DFT results

r²SCAN predicts that the (01-11) facet of Ge7S3 (P-3) has a surface energy of 0.64 J/m^2. r²SCAN predicts that the (102) facet of ZnNiAs (Pnma) (treated as non-magnetic) has a surface energy of 0.79 J/m^2. r²SCAN gives the (112) facet of TiNiSi-type NiMnSi a surface energy of 1.86 J/m^2. r²SCAN predicts that the (101) facet of CoZr (Cmcm) has a surface energy of 1.94 J/m^2.